{"compound": "Cd2SeS", "space_group": "P-4m2, No. 115", "system": "(3,3) superlattice", "method": "DFT (r2SCAN)", "remark": "doubtful: the k-mesh, or the interpolation on it, may be too coarse", "mean lattice thermal conductivity at 300 K [W/(m K)]": 7.138, "lattice thermal conductivity along the c axis at 300 K [W/(m K)]": 6.170, "mean lattice thermal conductivity at 300 K with a single isotope of each element [W/(m K)]": 7.322}
{"compound": "Ta4CuAu2", "space_group": "Cmmm, No. 65", "method": "EAM (force field)", "volume [Å³/atom]": 18}
{"compound": "GaAl4N5", "space_group": "Imm2, No. 44", "method": "r2SCAN+D3(BJ)-ATM", "remark": "without LO-TO splitting", "highest zone-center phonon [cm-1]": 808}
{"compound": "MgCd2ZnSe4", "space_group": "R3m, No. 160", "method": "DFT-PBEsol", "elastic Debye temperature [K]": 208.1}
{"compound": "K2GeCl6", "space_group": "I4/m, No. 87", "system": "[100], [001] shear strain component = +4.5%", "method": "N12", "mean electronic relative permittivity": 2.849, "long-wavelength refractive index (mean over directions)": 1.688}
{"compound": "Cd2Mg2ZnSe5", "space_group": "R3m, No. 160", "method": "DFT-PBEsol", "remark": "without LO-TO splitting", "highest zone-center phonon [cm-1]": 312}
{"compound": "LaAgMgIn4", "space_group": "P4/mmm, No. 123", "method": "hybrid DFT (HSE06)", "elastic constant C33 [GPa]": 114.0, "elastic constant C44 [GPa]": 32.02, "highest zone-centre vibration of the computed cell [cm⁻¹]": 194.7, "energy of mixing from LaAgIn5 and LaAgMg5 in the P4/mmm structure [meV/atom]": -42.28, "Poisson's ratio (Hill average)": 0.259, "longitudinal speed of sound in a polycrystal [km/s]": 3.716}
{"compound": "MgCdSi2As4", "space_group": "I-4", "method": "mTASK", "hole mass (harmonic mean over directions) [m_e]": 0.300}
{"compound": "Hf6VMoSi4", "space_group": "C2/m", "method": "MS0", "remark": "doubtful: the average over energy may be far from the value at the Fermi level itself, and can even change the other way", "density of states within about 0.4 eV of the Fermi level [states/eV per atom]": 0.605}
{"compound": "PtCu4", "space_group": "I4/m, No. 87", "method": "DFT (r2SCAN)", "remark": "without LO-TO splitting", "highest zone-center phonon [cm-1]": 222}
{"compound": "VPtS2Se2", "space_group": "P3m1, No. 156", "method": "r2SCAN-L", "remark": "doubtful: it includes the strain energy of another functional's geometry", "formation energy [eV/atom]": -0.6}
{"compound": "Sr4SnSi2GeO12", "space_group": "P1, No. 1", "method": "rigid-ion Morse (force field)", "shear modulus (Hill average) [GPa]": 17.59, "Young's modulus (Hill average) [GPa]": 46.74, "highest zone-centre vibration of the computed cell [cm⁻¹]": 945.9, "Poisson's ratio (Hill average)": 0.328, "longitudinal speed of sound in a polycrystal [km/s]": 4.016, "transverse speed of sound in a polycrystal [km/s]": 2.030}